Within transition-state theory on optB88-vdW//r2SCAN+rVV10 (no better than guessing on published processes), the initial uptake of RuO4 after the inhibitor N,N-dimethylaniline (100 Pa; a layer with a one-molecule gap in each cell wherever it stays) on clean TiN(100) versus NH₂/NH-terminated amorphous Si₃N₄ (4.3 and 4.3 nm⁻², respectively) (10 Pa precursor partial pressure) (remark: r2SCAN+rVV10 missed its lab check on sticking probabilities; first steps on ideal surfaces, not a film's selectivity; one patch of a glass that a learned potential made; the slab has a lower form; this approach missed its lab check on selectivity) is found to have a lg of the uptake rate on TiN(100) relative to that on Si₃N₄, at 150 °C of 7.9 and a lg of the uptake rate on TiN(100) relative to that on Si₃N₄, at 250 °C of 7.3.